Relaxed structures from a DFT study of W on Ga's site near the interface of amorphous HfO2 on amorphous InGa3Zn2O8

They can include metastable forms and reference structures, such as a clean host or a free molecule. Learned potentials proposed many of the starting structures, and made any amorphous part.

A periodic cell (Ga29Hf40In10O160WZn20, charge -1), relaxed in r2SCAN:
260
Lattice="11 0 0 0 11 0 0 0 25.96" pbc="T T T"
Ga 0.903 4.821 0.247
O 0.643 1.365 0.427
O 3.295 7.941 0.451
O 4.637 5.576 0.599
O 3.975 10.87 0.657
W 2.18 9.358 0.813
O 0.496 8.283 0.887
Zn 4.763 1.815 1.022
O 10.399 5.913 0.97
In 9.72 2.46 1.095
O 7.656 9.958 1.306
Zn 7.31 0.847 1.703
O 1.909 5.565 1.671
O 7.19 5.865 1.731
Zn 7.001 7.995 1.821
In 9.745 9.793 1.82
O 1.24 10.494 2.014
O 6.294 2.563 2.113
Zn 5.809 4.484 2.096
Ga 1.422 1.425 2.183
O 3.212 2.047 2.225
In 3.655 6.648 2.303
Ga 0.646 6.874 2.281
O 8.958 7.786 2.334
O 0.641 3.169 2.356
Ga 4.265 9.829 2.378
O 9.364 0.866 2.45
O 8.959 3.807 2.549
Ga 8.93 5.712 2.555
Zn 2.681 3.859 2.765
O 2.001 8.12 2.798
O 5.16 8.1 2.831
O 5.676 0.079 2.943
O 4.315 4.886 3.368
Zn 7.652 2.857 3.646
O 10.692 5.954 3.567
Zn 4.134 1.143 3.838
Ga 0.168 4.171 3.892
O 10.386 9.652 3.902
Ga 1.539 9.779 3.871
O 3.39 10.287 3.964
O 1.165 0.865 4.101
O 8.273 6.058 4.334
Ga 6.707 10.667 4.42
In 10.08 0.82 4.534
In 9.049 8.012 4.515
O 1.909 4.333 4.565
O 7.041 8.891 4.619
Ga 5.363 7.894 4.717
O 3.416 6.91 4.837
O 7.993 0.998 4.895
O 10.223 3.046 5.007
O 6.623 3.589 5.056
Ga 3.495 5.073 5.183
O 3.675 2.204 5.294
Ga 7.23 5.215 5.539
O 1.469 9.118 5.599
O 5.876 6.436 5.677
O 5.824 0.261 5.932
In 1.922 1.397 6.048
Zn 5.111 3.015 6.213
Ga 2.735 7.977 6.171
O 4.543 8.658 6.377
O 9.64 7.99 6.499
O 10.826 0.378 6.575
Ga 7.417 1.109 6.741
Ga 10.407 3.475 6.791
Zn 10.959 9.36 6.765
O 4.097 4.616 6.888
Ga 4.707 10.377 7.077
O 2.986 0.013 7.338
O 1.046 2.797 7.322
O 7.882 5.225 7.291
O 10.495 5.233 7.259
Zn 5.638 7.185 7.41
O 6.309 2.337 7.574
O 9.085 2.367 7.566
Ga 9.084 6.649 7.633
O 2.026 7.417 7.763
O 8.298 10.793 7.785
Ga 9.902 0.699 8.218
Zn 0.907 5.879 8.295
O 7.363 7.659 8.261
O 5.75 10.431 8.584
In 7.677 3.625 8.676
O 0.38 9.837 8.692
Ga 4.186 4.673 8.827
O 4.54 6.657 8.923
Ga 7.419 9.448 8.851
Ga 2.184 10.358 8.877
Zn 1.73 2.678 9.04
Zn 5.456 1.506 9.162
O 3.751 2.861 9.151
O 10.184 6.924 9.232
Ga 2.844 7.4 9.484
O 2.35 5.463 9.63
O 3.445 9.199 9.577
O 6 4.61 9.667
O 1.944 0.791 9.971
Ga 10.7 8.703 10.027
O 9.898 1.053 10.072
O 7.166 2.039 10.07
O 8.923 9.365 10.139
In 6.328 6.663 10.188
O 8.855 4.171 10.463
O 6.404 8.864 10.496
O 1.33 7.853 10.628
Ga 9.544 5.888 10.686
Ga 4.836 9.896 10.684
O 4.861 0.716 10.812
O 1.111 3.143 10.794
Ga 8.278 0.923 11.013
Zn 0.481 0.466 11.151
In 3.321 2.003 11.192
O 8.142 6.879 11.216
Ga 1.83 4.811 11.423
Zn 7.159 3.473 11.505
O 3.533 4.031 11.701
O 10.966 5.343 11.704
Ga 7.937 8.817 11.691
O 5.071 6.708 11.874
O 0.073 9.631 11.873
In 10.222 3.141 11.984
O 7.683 10.685 12.237
O 4.472 9.372 12.397
O 8.297 2.109 12.508
Ga 4.736 5.079 12.506
Ga 1.127 8.07 12.503
O 2.099 6.349 12.837
O 2.804 0.966 12.932
O 10.966 1.314 12.852
O 6.235 4.139 12.978
Zn 5.67 8.08 13.187
O 1.304 3.768 13.349
O 10.582 7.434 13.428
O 7.567 8.27 13.395
Zn 10.331 10.421 13.464
Zn 3.429 10.244 13.634
O 9.713 4.186 13.808
Hf 0.233 5.535 13.864
Hf 7.405 0.819 14.072
Hf 1.559 1.99 14.077
O 2.098 8.635 14.077
O 4.283 5.247 14.363
Zn 8.915 7.491 14.516
O 5.72 2.023 14.684
Hf 3.166 6.922 14.692
O 8.886 10.671 14.751
Hf 5.715 4.015 15.017
O 4.902 7.948 14.972
O 0.464 10.724 15.072
O 8.476 2.137 15.341
O 6.095 10.615 15.268
O 1.651 5.673 15.362
O 3.046 2.472 15.49
O 3.273 10.598 15.534
O 7.303 5.066 15.586
O 10.06 5.955 15.619
O 0.439 2.124 15.774
Hf 9.11 4.097 15.785
Hf 9.928 0.828 16.11
Hf 4.591 0.994 16.091
O 7.941 7.88 16.145
Hf 1.558 9.449 16.139
Hf 6.156 8.859 16.401
O 2.693 7.657 16.6
O 10.984 8.101 16.712
O 5.399 3.912 17.008
O 10.95 4.091 17.028
Hf 1.829 2.968 17.142
Hf 0.676 6.199 17.064
O 5.469 7.167 17.536
O 10.083 10.369 17.521
O 5.939 1.186 17.598
O 8.429 4.246 17.705
Hf 9.124 8.477 17.728
Hf 6.84 5.611 17.774
O 3.482 1.85 17.882
O 9.505 1.805 17.901
O 4.929 9.688 17.923
O 7.475 9.68 17.896
O 2.114 10.097 17.893
O 2.183 4.802 18.006
Hf 3.686 8.054 18.412
O 1.028 1.781 18.582
O 8.241 6.819 18.654
Hf 5.276 2.829 18.777
Hf 10.051 3.614 18.875
O 10.755 5.729 18.89
O 1.652 7.482 18.969
Hf 6.386 10.915 19.191
Hf 10.048 0.391 19.27
Hf 2.646 0.487 19.311
O 6.035 4.769 19.38
O 10.137 8.405 19.532
O 3.843 6.465 19.693
O 6.91 2.073 19.777
Hf 1.781 5.586 19.902
O 4.615 0.909 19.973
O 3.224 9.401 20.07
O 8.332 10.775 20.122
O 8.843 4.492 20.232
O 0.752 10.761 20.197
O 0.705 3.877 20.334
O 4.166 3.418 20.394
Hf 9.472 6.463 20.409
O 9.82 2.06 20.491
Hf 0.974 8.734 20.485
O 6.113 9.69 20.903
O 2.345 1.591 21.139
Hf 4.757 5.283 21.163
Hf 7.668 3.175 21.278
O 0.418 6.764 21.252
O 8.036 7.63 21.27
Hf 0.543 2.277 21.544
O 2.652 5.518 21.716
Hf 4.348 9.002 21.819
Hf 8.051 9.57 21.785
O 6.678 4.841 21.912
O 10.204 9.426 21.922
Hf 4.224 1.986 21.952
O 5.286 7.128 22.064
O 2.287 8.386 22.125
O 9.185 5.671 22.428
O 6.26 2.058 22.488
O 4.202 10.934 22.463
O 4.293 3.911 22.862
Hf 7.307 6.58 22.905
O 8.729 2.801 22.968
O 0.478 3.444 23.149
Hf 1.649 6.701 23.052
O 0.414 0.875 23.274
O 7.209 8.599 23.493
O 8.577 10.732 23.458
Hf 10.57 10.113 23.714
Hf 9.661 4.387 23.911
O 4.276 8.919 23.945
O 3.155 1.698 23.99
O 0.359 8.203 23.962
O 3.194 6.207 24.257
Hf 7.144 2.144 24.402
O 5.924 5.808 24.377
O 0.374 5.778 24.525
Hf 3.967 10.862 24.502
Hf 1.264 2.156 24.684
O 8.591 6.453 24.711
O 6.015 0.245 24.754
Hf 4.16 4.349 24.787
O 8.038 3.871 25.094
Hf 4.762 7.333 25.075
O 1.984 10.265 25.104
Hf 7.462 9.878 25.158
O 5.431 2.859 25.383
Hf 10.249 7.351 25.404
O 9.529 9.348 25.449
O 10.681 3.514 25.545
O 2.342 3.773 25.506
O 8.246 1.217 25.84
Zn 7.235 5.45 25.846
O 6.286 8.3 25.939

A periodic cell (Ga29Hf40In10O160WZn20, net moment 1 μB), relaxed in r2SCAN:
260
Lattice="11 0 0 0 11 0 0 0 25.96" pbc="T T T"
Ga 0.909 4.854 0.197
O 0.689 1.354 0.401
O 3.359 7.945 0.611
O 4.642 5.551 0.655
W 2.05 9.361 0.749
O 3.945 10.524 0.725
O 10.369 5.908 0.95
O 0.3 8.315 0.932
Zn 4.836 2.084 1.044
In 9.775 2.452 1.107
O 7.699 9.95 1.317
Zn 7.367 0.863 1.696
O 1.87 5.546 1.671
O 7.232 5.843 1.727
Zn 7.065 7.947 1.795
In 9.773 9.777 1.879
O 1.058 10.46 2.033
O 6.38 2.633 2.133
Zn 5.809 4.55 2.131
Ga 1.453 1.35 2.155
O 3.26 1.999 2.166
In 3.598 6.648 2.331
Ga 0.595 6.866 2.25
Ga 4.575 9.824 2.315
O 0.687 3.083 2.388
O 8.955 7.768 2.409
O 9.367 0.886 2.486
O 9.061 3.804 2.603
Ga 8.953 5.707 2.568
Zn 2.655 3.829 2.748
O 1.933 8.11 2.793
O 5.201 8.087 2.824
O 5.801 0.133 2.968
O 4.284 4.867 3.377
O 10.7 5.931 3.569
Zn 7.714 2.885 3.667
O 3.438 10.224 3.715
Zn 4.117 1.091 3.805
Ga 1.571 9.755 3.825
Ga 0.146 4.136 3.869
O 10.301 9.66 4.012
O 1.231 0.804 4.118
O 8.278 6.029 4.361
In 10.12 0.806 4.543
Ga 6.772 10.682 4.475
O 1.895 4.299 4.566
In 9.029 7.989 4.558
Ga 5.378 7.895 4.721
O 7.04 8.898 4.663
O 3.422 6.908 4.823
O 8.04 1.001 4.945
O 10.25 3.007 5.026
O 6.641 3.574 5.068
Ga 3.47 5.06 5.175
O 3.693 2.142 5.274
Ga 7.226 5.204 5.564
O 1.543 9.179 5.582
O 5.879 6.436 5.681
O 5.844 0.275 5.95
In 1.933 1.389 6.059
Zn 5.114 2.985 6.194
Ga 2.748 7.976 6.162
O 4.55 8.672 6.359
O 9.684 7.965 6.518
O 10.855 0.377 6.588
Zn 10.993 9.355 6.725
Ga 7.45 1.129 6.775
Ga 10.42 3.454 6.803
O 4.094 4.589 6.864
Ga 4.729 10.382 7.091
O 3.009 0.019 7.347
O 1.061 2.782 7.33
O 7.89 5.221 7.308
O 10.498 5.205 7.287
Zn 5.653 7.196 7.409
O 6.316 2.345 7.581
O 9.09 2.348 7.576
Ga 9.096 6.64 7.651
O 2.026 7.416 7.743
O 8.317 10.78 7.783
Ga 9.925 0.667 8.226
O 7.378 7.661 8.247
Zn 0.908 5.877 8.304
O 5.773 10.431 8.589
In 7.686 3.623 8.694
O 0.387 9.834 8.678
Ga 4.194 4.671 8.809
O 4.542 6.658 8.901
Ga 7.433 9.442 8.853
Ga 2.192 10.356 8.878
Zn 1.744 2.682 9.047
O 3.759 2.864 9.146
Zn 5.461 1.524 9.172
O 10.194 6.918 9.239
Ga 2.849 7.399 9.471
O 5.999 4.617 9.639
O 2.359 5.463 9.62
O 3.459 9.195 9.557
O 1.945 0.79 9.965
Ga 10.71 8.704 10.025
O 9.912 1.036 10.065
O 7.174 2.04 10.08
O 8.931 9.356 10.133
In 6.323 6.658 10.188
O 8.861 4.168 10.464
O 6.411 8.856 10.487
O 1.343 7.855 10.615
Ga 9.548 5.884 10.698
Ga 4.845 9.894 10.68
O 4.85 0.714 10.796
O 1.124 3.144 10.793
Ga 8.296 0.924 11.016
Zn 0.497 0.459 11.158
In 3.319 2.003 11.201
O 8.14 6.875 11.201
Ga 1.84 4.815 11.426
Zn 7.189 3.466 11.533
O 3.539 4.03 11.695
O 10.972 5.334 11.701
Ga 7.941 8.814 11.688
O 5.065 6.704 11.864
O 0.076 9.62 11.862
In 10.246 3.14 12.005
O 7.687 10.682 12.226
O 4.481 9.37 12.389
O 8.322 2.103 12.508
Ga 4.737 5.077 12.511
Ga 1.132 8.059 12.498
O 10.97 1.302 12.845
O 2.102 6.338 12.827
O 2.802 0.952 12.926
O 6.238 4.14 12.976
Zn 5.675 8.073 13.184
O 1.292 3.747 13.351
O 10.581 7.424 13.411
O 7.574 8.261 13.387
Zn 10.342 10.41 13.466
Zn 3.436 10.232 13.634
O 9.705 4.193 13.806
Hf 0.237 5.53 13.868
Hf 7.409 0.811 14.079
Hf 1.562 1.968 14.091
O 2.099 8.628 14.066
O 4.285 5.246 14.361
Zn 8.917 7.478 14.518
O 5.724 2.023 14.686
Hf 3.169 6.924 14.696
O 8.896 10.667 14.747
Hf 5.716 4.014 15.024
O 4.907 7.947 14.965
O 0.483 10.742 15.06
O 8.476 2.133 15.339
O 6.101 10.614 15.262
O 1.653 5.676 15.362
O 3.047 2.464 15.49
O 3.276 10.592 15.531
O 7.306 5.064 15.587
O 10.061 5.954 15.615
O 0.435 2.133 15.781
Hf 9.111 4.094 15.79
Hf 9.932 0.829 16.111
Hf 4.592 0.991 16.093
O 7.943 7.875 16.145
Hf 1.557 9.452 16.146
Hf 6.159 8.857 16.4
O 2.699 7.668 16.597
O 10.986 8.101 16.706
O 5.395 3.922 17.01
O 10.948 4.096 17.032
Hf 1.83 2.972 17.148
Hf 0.673 6.197 17.066
O 5.471 7.173 17.536
O 10.097 10.37 17.516
O 5.94 1.193 17.597
O 8.429 4.25 17.707
Hf 9.127 8.481 17.726
Hf 6.842 5.617 17.777
O 9.508 1.807 17.899
O 3.485 1.85 17.883
O 4.931 9.696 17.916
O 7.479 9.686 17.884
O 2.116 10.102 17.896
O 2.179 4.807 18.005
Hf 3.689 8.058 18.414
O 1.035 1.791 18.592
O 8.24 6.827 18.658
Hf 5.275 2.834 18.777
Hf 10.05 3.62 18.88
O 10.753 5.737 18.895
O 1.653 7.49 18.966
Hf 6.382 10.916 19.182
Hf 10.042 0.391 19.271
Hf 2.646 0.493 19.316
O 6.038 4.772 19.384
O 10.139 8.416 19.53
O 3.836 6.454 19.677
O 6.904 2.081 19.782
Hf 1.777 5.593 19.904
O 4.613 0.909 19.987
O 3.23 9.402 20.074
O 8.319 10.782 20.11
O 8.842 4.501 20.237
O 0.751 10.768 20.199
O 0.708 3.883 20.334
O 4.166 3.414 20.395
Hf 9.465 6.477 20.416
O 9.822 2.063 20.484
Hf 0.979 8.741 20.476
O 6.098 9.698 20.893
Hf 4.751 5.285 21.149
O 2.35 1.581 21.165
Hf 7.66 3.188 21.275
O 0.416 6.78 21.254
O 8.031 7.646 21.28
Hf 0.542 2.28 21.538
O 2.655 5.537 21.72
Hf 4.352 8.999 21.832
Hf 8.024 9.593 21.783
O 6.664 4.844 21.927
O 10.167 9.457 21.916
Hf 4.235 1.976 21.955
O 5.286 7.134 22.026
O 2.29 8.406 22.128
O 9.168 5.683 22.433
O 6.265 2.058 22.502
O 4.231 10.927 22.517
O 4.274 3.9 22.856
Hf 7.273 6.599 22.906
O 8.741 2.798 22.954
Hf 1.652 6.725 23.049
O 0.482 3.46 23.138
O 0.405 0.896 23.274
O 7.176 8.629 23.482
O 8.524 10.792 23.45
Hf 10.545 10.134 23.697
Hf 9.663 4.391 23.892
O 0.344 8.218 23.944
O 4.287 8.902 23.974
O 3.173 1.673 24.055
O 3.179 6.239 24.288
Hf 7.188 2.134 24.391
O 5.877 5.84 24.396
O 0.361 5.793 24.508
Hf 3.983 10.844 24.54
Hf 1.278 2.179 24.666
O 8.549 6.475 24.708
Hf 4.172 4.391 24.76
O 6 0.272 24.861
O 1.962 10.215 25.039
O 8.037 3.881 25.063
Hf 4.714 7.363 25.182
Hf 7.463 9.866 25.154
O 5.464 2.908 25.367
Hf 10.216 7.363 25.37
O 9.49 9.347 25.372
O 10.691 3.52 25.546
O 2.353 3.801 25.485
Zn 7.216 5.442 25.828
O 8.287 1.257 25.871
O 6.328 8.285 25.954

A periodic cell (Ga29Hf40In10O160WZn20, charge +1), relaxed in r2SCAN:
260
Lattice="11 0 0 0 11 0 0 0 25.96" pbc="T T T"
O 6.268 8.298 0.011
Ga 0.921 4.843 0.22
O 0.648 1.358 0.438
O 3.301 7.941 0.462
O 4.643 5.573 0.63
O 4.016 10.866 0.695
W 2.173 9.334 0.816
O 0.491 8.291 0.909
Zn 4.757 1.818 1.004
O 10.404 5.923 0.984
In 9.744 2.451 1.099
O 7.66 9.955 1.333
Zn 7.3 0.848 1.693
O 1.909 5.55 1.683
O 7.205 5.85 1.736
Zn 7.009 7.976 1.819
In 9.746 9.794 1.824
Zn 5.784 4.485 2.039
O 1.22 10.48 2.037
O 6.284 2.562 2.137
Ga 1.436 1.402 2.183
O 3.221 2.037 2.24
In 3.658 6.641 2.301
Ga 0.642 6.853 2.293
O 0.647 3.128 2.392
O 8.961 7.782 2.356
Ga 4.293 9.835 2.371
O 9.372 0.864 2.47
O 8.975 3.791 2.562
Ga 8.94 5.698 2.552
Zn 2.67 3.856 2.756
O 1.997 8.097 2.815
O 5.163 8.094 2.848
O 5.706 0.078 2.97
O 4.313 4.873 3.375
Zn 7.629 2.9 3.626
O 10.691 5.929 3.581
Zn 4.149 1.142 3.837
Ga 0.171 4.15 3.902
O 10.344 9.651 3.924
Ga 1.567 9.769 3.862
O 3.412 10.283 3.958
O 1.172 0.834 4.126
O 8.272 6.039 4.338
Ga 6.715 10.65 4.442
In 10.084 0.811 4.529
In 9.048 7.989 4.513
O 1.91 4.314 4.58
O 7.047 8.879 4.643
Ga 5.368 7.876 4.721
O 3.431 6.901 4.844
O 8.011 0.956 4.919
O 10.235 3.019 5.021
O 6.647 3.562 5.091
Ga 3.495 5.062 5.175
O 3.679 2.176 5.311
Ga 7.236 5.202 5.549
O 1.477 9.11 5.585
O 5.89 6.427 5.684
O 5.824 0.263 5.935
In 1.927 1.372 6.047
Zn 5.108 2.999 6.229
Ga 2.741 7.97 6.165
O 4.549 8.653 6.368
O 9.658 7.957 6.486
O 10.819 0.348 6.566
Ga 7.421 1.099 6.748
Ga 10.41 3.45 6.801
Zn 10.971 9.331 6.756
O 4.103 4.608 6.874
Ga 4.71 10.37 7.074
O 1.03 2.73 7.331
O 7.908 5.205 7.29
O 10.51 5.198 7.282
O 2.983 10.99 7.326
Zn 5.643 7.177 7.413
O 6.317 2.325 7.578
O 9.078 2.34 7.554
Ga 9.089 6.638 7.639
O 2.025 7.415 7.75
O 8.301 10.769 7.765
Ga 9.903 0.668 8.203
O 7.375 7.65 8.239
Zn 0.903 5.882 8.315
O 5.762 10.427 8.566
In 7.682 3.611 8.684
O 0.384 9.826 8.675
Ga 4.189 4.675 8.821
Ga 7.42 9.434 8.843
O 4.539 6.66 8.911
Ga 2.187 10.348 8.878
Zn 1.749 2.685 9.038
O 3.759 2.864 9.133
Zn 5.463 1.513 9.17
O 10.188 6.919 9.223
Ga 2.845 7.396 9.475
O 6.003 4.621 9.614
O 2.358 5.46 9.618
O 3.453 9.193 9.557
O 1.943 0.789 9.949
O 9.909 1.026 10.035
Ga 10.704 8.707 10.03
O 7.173 2.038 10.076
O 8.925 9.354 10.117
In 6.322 6.655 10.192
O 8.86 4.171 10.441
O 6.407 8.859 10.474
O 1.334 7.849 10.61
Ga 9.547 5.883 10.689
Ga 4.838 9.888 10.684
O 4.837 0.708 10.783
O 1.127 3.142 10.781
Ga 8.305 0.928 11.01
Zn 0.493 0.463 11.141
In 3.312 2.001 11.2
O 8.142 6.878 11.188
Ga 1.841 4.808 11.434
Zn 7.2 3.467 11.531
O 3.548 4.03 11.678
O 10.969 5.331 11.691
Ga 7.938 8.821 11.681
O 0.072 9.619 11.849
O 5.064 6.703 11.863
In 10.253 3.149 12.011
O 7.691 10.687 12.215
O 4.487 9.367 12.391
O 8.337 2.109 12.495
Ga 4.736 5.076 12.513
Ga 1.132 8.056 12.496
O 10.968 1.299 12.822
O 2.103 6.333 12.821
O 2.796 0.945 12.917
O 6.245 4.148 12.964
Zn 5.68 8.069 13.189
O 1.288 3.74 13.335
O 10.581 7.422 13.403
O 7.58 8.26 13.377
Zn 10.353 10.416 13.461
Zn 3.441 10.232 13.636
O 9.706 4.2 13.805
Hf 0.24 5.532 13.87
Hf 7.412 0.81 14.08
Hf 1.552 1.956 14.09
O 2.1 8.627 14.06
O 4.293 5.246 14.361
Zn 8.917 7.474 14.517
O 5.724 2.027 14.678
Hf 3.175 6.926 14.698
O 8.909 10.671 14.74
Hf 5.737 4.02 15.018
O 4.912 7.949 14.967
O 0.509 10.776 15.05
O 8.47 2.136 15.337
O 6.113 10.618 15.262
O 1.66 5.672 15.362
O 3.031 2.45 15.483
O 3.293 10.585 15.532
O 7.324 5.069 15.585
O 10.071 5.957 15.615
O 0.407 2.17 15.765
Hf 9.127 4.092 15.796
Hf 9.933 0.839 16.11
Hf 4.595 0.999 16.09
O 7.946 7.883 16.143
Hf 1.561 9.462 16.143
Hf 6.164 8.863 16.405
O 2.699 7.671 16.595
O 10.992 8.108 16.7
O 5.404 3.922 17.001
O 10.958 4.111 17.045
Hf 1.83 2.984 17.141
Hf 0.687 6.208 17.068
O 5.474 7.178 17.534
O 10.111 10.376 17.512
O 5.944 1.196 17.596
O 8.438 4.254 17.71
Hf 9.134 8.487 17.722
Hf 6.851 5.624 17.773
O 9.506 1.811 17.902
O 3.489 1.864 17.878
O 4.94 9.699 17.928
O 7.49 9.696 17.887
O 2.121 10.109 17.892
O 2.194 4.814 18.012
Hf 3.693 8.066 18.413
O 1.034 1.802 18.58
O 8.251 6.832 18.657
Hf 5.279 2.843 18.772
Hf 10.056 3.622 18.883
O 10.766 5.741 18.902
O 1.659 7.491 18.968
Hf 6.384 10.921 19.184
Hf 10.039 0.391 19.271
Hf 2.646 0.504 19.307
O 6.038 4.783 19.376
O 10.143 8.422 19.532
O 3.854 6.489 19.706
O 6.908 2.086 19.784
Hf 1.785 5.594 19.907
O 4.617 0.921 19.978
O 3.223 9.414 20.074
O 8.323 10.781 20.13
O 8.85 4.504 20.242
O 0.75 10.777 20.197
O 0.711 3.885 20.35
O 4.169 3.432 20.394
Hf 9.476 6.477 20.409
O 9.825 2.064 20.491
Hf 0.982 8.748 20.478
O 6.106 9.691 20.902
O 2.352 1.592 21.151
Hf 4.763 5.294 21.156
Hf 7.675 3.181 21.277
O 0.421 6.784 21.261
O 8.035 7.639 21.285
Hf 0.548 2.277 21.541
O 2.658 5.536 21.725
Hf 4.346 9.013 21.819
Hf 8.033 9.58 21.789
Hf 4.236 1.992 21.939
O 6.68 4.85 21.914
O 10.18 9.45 21.927
O 5.277 7.134 22.102
O 2.287 8.408 22.136
O 9.189 5.677 22.446
O 6.268 2.068 22.508
O 4.221 10.944 22.481
O 4.292 3.91 22.863
Hf 7.308 6.581 22.907
O 8.743 2.792 22.971
Hf 1.655 6.722 23.047
O 0.488 3.438 23.162
O 0.424 0.871 23.291
O 7.19 8.602 23.512
O 8.554 10.74 23.487
Hf 10.546 10.129 23.712
Hf 9.679 4.378 23.899
O 3.166 1.702 24.022
O 0.351 8.227 23.973
O 4.271 8.936 23.959
O 3.189 6.209 24.283
Hf 7.166 2.149 24.404
O 5.923 5.799 24.392
O 0.38 5.793 24.531
Hf 3.998 10.879 24.512
Hf 1.273 2.16 24.689
O 8.582 6.492 24.727
O 6.033 0.255 24.794
Hf 4.167 4.346 24.775
Hf 4.765 7.337 25.047
O 8.05 3.884 25.083
Hf 7.457 9.858 25.17
O 2.016 10.269 25.151
O 5.446 2.871 25.407
Hf 10.247 7.359 25.404
O 2.354 3.775 25.52
O 9.53 9.365 25.491
O 10.694 3.526 25.561
Zn 7.252 5.459 25.841
O 8.26 1.252 25.887
